Computed values

Compound  Space group  System  Method  Remark  Substitutional energy [eV]
ZnSbI  C2/c  substitutional indium on the zinc site, 1-in-10 replacement  rVV10  doubtful  0.8
RhZrMg₂  F4̄3m  substitutional indium on the magnesium site (next to 4 Mg and 4 Zr), 1-in-16 replacement  r²SCAN+SOC  -  -0.7
Sc₄P₃Te  P6₃/mmc  substitutional sulfur on the phosphorus site (site 1 of 2), 1-in-18 replacement  HSE06 hybrid DFT  -  -0.9
TiHf₇C₈  R3̄m  substitutional tungsten on the hafnium site (site 2 of 4), 1-in-21 replacement  PET-OMat-S (machine-learned potential)  -  1.7
AlCo₄Mn₂Ge  R3̄m  substitutional magnesium on the manganese site, 1-in-8 replacement  r2SCAN meta-GGA  -  1.4
La2PtNi3As4  C222  Co substituting for Ni (5-fold site), 1 in 9  r²SCAN+rVV10  -  0.3
InPd₂Y₂  P4/mbm  substitutional lithium on the palladium site, 1-in-12 replacement  r²SCAN+rVV10  -  1.7
Al₆Cu₂CoIr  P3m1  substitutional manganese on the iridium site, 1-in-4 replacement  SevenNet-l3i5 (machine-learned potential)  -  2.0
Rh₃W  P6₃/mmc  substitutional cadmium on the rhodium site, 1-in-18 replacement  DFT (PBEsol)  -  1.7
La3Pd5Si  C2/m  Cu substituting for Pd (12-fold site), 1 in 20  r2SCAN meta-GGA  -  1.1
AuPd₈Y₃  Cm  substitutional copper on the palladium site (site 4 of 4), 1-in-24 replacement  PET-MAD-S 1.6 (machine-learned potential)  -  0.3
Zn₃PdSr₄  Pmm2  substitutional gallium on the zinc site (site 3 of 3), 1-in-12 replacement  DFT (PBEsol)  -  -0.4
Mo₃WSSe₇  P3m1  substitutional vanadium on the molybdenum site (site 1 of 3), 1-in-12 replacement  r²SCAN+rVV10  doubtful: it includes the strain energy of another functional's geometry  0.0
cristobalite-type GeO₂  P4₁2₁2  substitutional niobium on the germanium site, 1-in-8 replacement  DFT-LDA  doubtful: it includes the strain energy of another functional's geometry  -1.7
MoNb₂TaGe₈  Pm  substitutional gallium on the germanium site (site 1 of 8), 1-in-16 replacement  r2SCAN meta-GGA  -  0.6
Fe₅B₂Si  I4/mcm  substitutional cobalt on the iron site (3-fold site), 1-in-20 replacement  PET-OMat-S (machine-learned potential)  -  0.1
hexagonal Ta₂N  P3̄1m  substitutional bromine on the nitrogen site (site 1 of 2), 1-in-9 replacement  r2SCAN meta-GGA  -  9.3
IrLaSiN  P4/nmm  substitutional lead on the iridium site, 1-in-8 replacement  PET-MAD-S 1.6 (machine-learned potential)  -  5.1
Al₄As₃Sb  Amm2  substitutional phosphorus on the antimony site, 1-in-4 replacement  r²SCAN+D3(BJ)  doubtful: it includes the strain energy of another functional's geometry  -1.1
Cu2Sb-type AlMnGe  P4/nmm  substitutional titanium on the manganese site, 1-in-8 replacement  TM  doubtful: it includes the strain energy of another functional's geometry  -0.1
La₂SiO₅  P2₁/c  substitutional scandium on the lanthanum site (8-fold site), 1-in-8 replacement  r2SCAN meta-GGA  -  1.5
InTi₃  Pm3̄n  substitutional cadmium on the indium site, 1-in-8 replacement  r²SCAN+SOC  -  0.7
chalcopyrite CdGeAs2  I-42d  Li substituting for Cd, 1 in 8  PET-OMAD-S (machine-learned potential)  -  -0.5
stannite Cu2HgSiTe4  I-42m  Sb substituting for Si, 1 in 5  DFT (PBEsol)  doubtful  0.6